First-principles data

According to PBE0-D3(BJ)//ωB97X-D3(BJ), the gas-phase ion-pair formation e⁻ + Si(NCO)2 → Si(NCO)⁺ + NCO⁻ + e⁻ (remark: not checked against measurements) has a thermochemical onset at 0 K of 8.31 eV. According to RPBE//rev-vdW-DF2, NO* on Si-terminated NbSi$_{2}$(10$\bar{1}$2) (remark: the same calculation in rev-vdW-DF2 missed its lab check on binding energies; the surface itself rearranges; some starts fell apart, so it may be short-lived) has a harmonic ΔG$_{ads}$ at 200 °C, 10 Pa of -0.71 eV, a harmonic ΔG$_{ads}$ at 300 °C, 10 Pa of -0.45 eV and a harmonic ΔG$_{ads}$ at 400 °C, 10 Pa of -0.19 eV. According to PBE0-D3(BJ)//ωB97X-D3(BJ), the gas-phase dissociative ionization e⁻ + Mo(EtCp) → Mo + EtCp⁺ + 2 e⁻ (remark: not checked against measurements; a ground state's spin is unsure) has a thermochemical onset at 0 K of 9.92 eV. At the PBEsol + a wind-force scattering model level, the exchange of a solute Si atom with a neighboring Ru vacancy in ruthenium metal in P6$_{3}$/mmc, No. 194 (jump vector (1, 1, 0) in fractional coordinates, jump length 2.7 Å) (remark: the same calculation in r2SCAN missed its lab check; its sign is often wrong in transition metals) shows an electromigration wind-force coefficient K, Z*$_{wind}$ × ρ, with j parallel to the jump vector (negative = force in the direction of electron flow) of 96 uOhm cm. At the HISS level, H$_\text{i}$-C$_\text{Si}$ in beta-trisilicon tetranitride (spin magnetic moments of 0 and 1 μB in charge states +1 and 0, respectively) (remark: one charge is never the lowest (negative U); this method missed its lab check) shows a (1+/0) charge transition level above the VBM of 3.37 eV and a (1+/0) charge transition level below the CBM of 3.26 eV. According to transition-state theory on rev-vdW-DF2//r²SCAN+rVV10, the reaction OH* + Hacac → acac* + H2O (Hacac = acetylacetone (enol)) on non-crystalline TiO$_{2}$ with 4.1 surface OH groups per square nanometer (1.46 nm² surface unit cell, gas-phase pressure of 10 Pa) (remark: not checked against measurements; one patch of a glass that a learned potential made; with estimated vibrations) has an Arrhenius activation energy of the gaseous product's desorption step, 250 °C of 0.97 eV and a lg(k$_{des}$/s⁻¹) for gaseous product desorption, T = 250 °C of 6.9. At the r²SCAN level, an In atom (bonded to 4 O; to 5 O without the defect; 2.45 Å from the defect) at an O vacancy (charge 0; the missing O was bonded to 2 In and 1 Ga; nearest metals In at 2.4 Å, In at 2.5 Å, Ga at 3.1 Å, Ga at 3.4 Å and In at 3.5 Å) in InGaZnO$_{4}$ (amorphous, low density, 5.24 g/cm³) (remark: not checked against measurements; a learned potential made the glass; with the core hole its sign may differ) shows a ΔE$_{B}$(In 1s, initial state) with respect to the pristine-film In average of 0.58 eV and a defect-induced initial-state shift in the In 1s binding energy of the same atom of 0.68 eV. At the transition-state theory on RPBE//r²SCAN+rVV10 level, the reaction O-AlMe(OiPr)* + NH2 → O-Al(OiPr)(CH2)* + NH3 (hydrogen abstraction by a radical; following O-H* + AlMe2(OiPr) → O-AlMe(OiPr)* + CH4; the grafted Al is bonded to one O and one OH of the surface) on α-cristobalite SiO2(101) with 4.9 single silanols per nm² (1.63 nm² cell) (remark: not checked against measurements; a lower path may exist; depends by tenths of an eV on whether the radical is hydrogen-bonded; depends on whether the radical takes a hydrogen bond) shows a log10 of the barrier-crossing rate in s⁻¹ per vacant site from the gas phase at 100 °C and 1 Torr of 0.9, a log10 of the barrier-crossing rate in s⁻¹ per vacant site from the gas phase at 200 °C and 1 Torr of 1.4, a log10 of the barrier-crossing rate in s⁻¹ per vacant site from the gas phase at 300 °C and 1 Torr of 1.8 and a log10 of the barrier-crossing rate in s⁻¹ per vacant site from the gas phase at 400 °C and 1 Torr of 2.1. According to ωB97M-V//r²SCAN+rVV10, the reaction O-H* + HfI4 → O-HfI3* + HI at a full inhibitor layer of butanethiol (bound by BuSH + OH* → C4H9S* + H2O; 3.3 per nm²), less one molecule per cell, on non-crystalline HfO$_{2}$ with 6.7 surface OH groups per square nanometer (1.19 nm² surface unit cell) (remark: not checked against measurements; one patch of a glass that a learned potential made; the separated products may be too high) has a ΔE$_{r}$ for non-interacting reactants going to non-interacting products of -0.76 eV. At the rev-vdW-DF2//r²SCAN+rVV10 level, CHF$_{3}$ on NH$_{2}$/H-terminated Si(100)-(2×1), one of each per dimer, with the NH$_{2}$ groups all on one side of the dimer row (molecular adsorbate, areal density 0.85 nm⁻²) (remark: not checked against measurements) shows an E$_{ad}$ (negative values indicate attraction to the surface) of -0.24 eV. According to LAK on r²SCAN geometries, an O atom (bonded to 1 In, 1 Ga and 2 Zn; 3.38 Å from the defect) at an O vacancy (charge 0; the missing O was bonded to 1 In, 1 Ga and 2 Zn; nearest metals Ga at 1.7 Å, Zn at 1.8 Å, Zn at 1.9 Å, In at 2.6 Å and Ga at 3.3 Å) in amorphous oxide with a metal composition of In:Ga:Zn = 3:1:2 (remark: such values missed their lab check; a learned potential made the glass) has a ¹⁷O QCC (C_Q) of -2.68 MHz. According to RPBE//rev-vdW-DF2, Ta(CO)$_{2}$* on Si-terminated TaSi$_{2}$(10$\bar{1}$2) (remark: the same calculation in rev-vdW-DF2 missed its lab check) has a reaction energy to form it from solid tantalum and gaseous CH$_{4}$, H$_{2}$O and H$_{2}$ of 3.26 eV. According to PW6B95-D3(BJ)//ωB97X-D3(BJ), the encounter complex for gas-phase conversion of AlH(CH$_{3}$)$_{2}$ and SiH$_{2}$I$_{2}$ into AlH(CH$_{3}$)I and SiH$_{2}$ICH$_{3}$ by ligand exchange (singlet state) (remark: not checked against measurements) has a relative enthalpy at 298 K (vs. separated reactants) of -31.8 kJ/mol. At the harmonic transition-state theory on r²SCAN+rVV10//rev-vdW-DF2 level, the reaction CH2N* → CH2* + N* on Si/Ti-terminated C54-TiSi2(131) (axes a < b < c) (remark: the same calculation in rev-vdW-DF2 missed its lab check on barriers) shows a log10 of the forward rate coefficient in s⁻¹ at 200 °C of -2.5, a log10 of the forward rate coefficient in s⁻¹ at 300 °C of 0.2, a log10 of the forward rate coefficient in s⁻¹ at 400 °C of 2.2 and a log10 of the site-normalized backward rate constant in s⁻¹ at unit coverages, 300 °C of -6.2. According to r²SCAN, ordinary oxygen site in the vicinity of the interface of amorphous SiO$_{2}$ on amorphous InGaZnO$_{4}$ (3.3 Å into the amorphous InGaZnO4 from interface 1, total charge +1, reaction: O-H → H on another O, sought towards the channel's middle) (remark: one path at one site in one model; not checked against measurements) has a forward activation energy of 0.42 eV. At the harmonic transition-state theory on RPBE//rev-vdW-DF2 level, the reaction CCCC* → 2 C2* on Rh(211) shows a log10 of the forward rate coefficient in s⁻¹ at 200 °C of 5.8, a log10 of the forward rate coefficient in s⁻¹ at 300 °C of 7.2, a log10 of the forward rate coefficient in s⁻¹ at 400 °C of 8.1 and a log10 of the site-normalized backward rate constant in s⁻¹ at unit coverages, 300 °C of 0.2.